Computed values

formula, space group, system, method, remark, isotropic hyperfine coupling constant of ¹⁷⁷Hf [MHz], dipolar ¹⁷⁷Hf hyperfine coupling constant T (A∥ = a_iso + 2T) [MHz]
monoclinic HfO2, "P2_1/c, monoclinic", "defect pair of interstitial hydrogen and interstitial fluorine (H_i–F_i), charge +1, spin 1/2, about C1 symmetry, nucleus: Hf with 7 O at 2.05 to 2.24 Å, 3.06 Å from the atom with the most spin", HSE06, the isotropic part lacks core polarization, -6.41, -0.19